Compound, Space group, System, Theory, Remark, Result
VSc3O6, R-3, "titanium substitutional on vanadium (site 2 of 2), 1 in every 4 substituted", WC, -, net spin magnetisation per cell 7 μB; maximum local spin moment 2.236 μB
In3Si3PTe8, P1, middle pair, rVV10, doubtful, net spin magnetisation per cell 0.228 μB; maximum local spin moment 0.021 μB; pair binding energy (negative = bound) 0.104 eV
YK2SbS4, P2/m, "neutral yttrium on the potassium site (site 1 of 2), 32-atom host supercell", WC, "doubtful: the moment doesn't fit the electron count, so bands are partly filled on this k-mesh", net spin magnetisation per cell 0.666 μB; maximum local spin moment 0.316 μB
SnMg2SiN4, P21, "neutral nitrogen-site vacancy (site 1 of 4), 32-atom host supercell", DFT (LDA), -, net spin magnetisation per cell 0.998 μB; maximum local spin moment 0.290 μB
SnBi12O20, I23, "phosphorus substitutional on oxygen (3-fold site), 1 in every 20 substituted", mBJ, -, net spin magnetisation per cell 1 μB; maximum local spin moment 0.402 μB
NbFeO4, C2/m, "sulfur substitutional on oxygen (site 2 of 4), 1 in every 24 substituted", DFT-PBEsol, not the ground state, net spin magnetisation per cell 28 μB; maximum local spin moment 3.804 μB
SrMnP, P4/nmm, "Fe substituting for Mn, 1 in 8", DFT-HSE06, doubtful, net spin magnetisation per cell 31.33 μB
hexagonal CdLiBO3, -, "neutral cadmium-site vacancy, 36-atom host supercell", DFT-r2SCAN, -, net spin magnetisation per cell 2 μB; maximum local spin moment 0.439 μB
Zn4S3Se, Pmc21, "Ga substituting for Zn (site 2 of 4), 1 in 16", DFT-HSE06, doubtful, net spin magnetisation per cell 0.500 μB; maximum local spin moment 0.146 μB
U3Sb4, I-43d, "Ge substituting for Sb, 12.5% Ge", MS0, "doubtful: the moment doesn't fit the electron count, so bands are partly filled on this k-mesh", net spin magnetisation per cell 13.28 μB; maximum local spin moment 2.227 μB
TiBaF5, C2/c, "neutral fluorine-site vacancy (site 1 of 3), 42-atom host supercell", DFT-PBEsol, -, net spin magnetisation per cell 7 μB; maximum local spin moment 0.857 μB
Mg4RbSb3, R-3m, "bismuth substitutional on magnesium (4-fold site), 1 in every 16 substituted", LAK, -, net spin magnetisation per cell 1 μB; maximum local spin moment 0.403 μB
4H-SnS2, P63mc, "Li substituting for Sn, 1 in 8", DFT (LDA), "doubtful: the moment doesn't fit the electron count, so bands are partly filled on this k-mesh", net spin magnetisation per cell 2.852 μB; maximum local spin moment 0.235 μB
Cu2BaGeS4, P3121, "neutral copper-site vacancy, 24-atom host supercell", r²SCAN+D3(BJ)-ATM, "doubtful: the moment doesn't fit the electron count, so bands are partly filled on this k-mesh", net spin magnetisation per cell 0.750 μB; maximum local spin moment 0.137 μB
AuCuRb2Cl6, I4/mmm, "neutral chlorine on the gold site, 40-atom host supercell", DFT-HSE06, -, net spin magnetisation per cell 0.000 μB
SnCaK2O4, P2/m, "neutral potassium-site vacancy (site 1 of 2), 32-atom host supercell", DFT (LDA), "doubtful: the moment doesn't fit the electron count, so bands are partly filled on this k-mesh", net spin magnetisation per cell 0.888 μB; maximum local spin moment 0.096 μB
TaGdO4, P2/c, "carbon substitutional on oxygen (3-fold site), 12.5% C substitution", optB88-vdW+U+SOC, -, net spin magnetisation per cell 15.9 μB; maximum local spin moment 6.837 μB; largest single-atom μ_orb (magnitude) 0.008 μB
Cu4FeLa4BaO13, P4/m, "neutral lanthanum-site vacancy, 46-atom host supercell", HSEsol, -, net spin magnetisation per cell 10 μB; maximum local spin moment 3.902 μB
AlRbC2O6, R-3, "cadmium substitutional on aluminum, 1 in every 4 substituted", DFT-PBEsol, -, net spin magnetisation per cell 1 μB; maximum local spin moment 0.057 μB
In4Ga2AsSb5, P3m1, "neutral Sb-on-In antisite (site 1 of 4), 36-atom cell", SOGGA, doubtful, net spin magnetisation per cell 0.373 μB; maximum local spin moment 0.047 μB
Zr2Ti2CrN5, R3m, "neutral Zr-on-Cr antisite, 40-atom cell", DFT-r2SCAN, doubtful, net spin magnetisation per cell 7.482 μB
Al6GaP4As3, R3m, "neutral hydrogen interstitial defect, 42-atom host supercell", TASK, doubtful, net spin magnetisation per cell 0.134 μB; maximum local spin moment 0.026 μB
SnMn2CaO6, R3, "gallium substitutional on tin, 1 in every 4 substituted", DFT-PBEsol, -, net spin magnetisation per cell 31 μB; maximum local spin moment 3.583 μB
TiClI2, Ama2, "neutral chlorine-site vacancy, 32-atom host supercell", HSE06+D3(BJ), "doubtful: the run may have ended in a false, metastable or unconverged electronic or spin state", net spin magnetisation per cell 5 μB; maximum local spin moment 0.958 μB